DFT results

[DFT-PBEsol] CdSrOTe (P6₃mc), cell parameters taken from SrZnOTe: low-frequency dielectric constant = 11.0
[DFT-r2SCAN] AgK₄RbO₂Te (P4/mmm): low-frequency dielectric constant = 6.8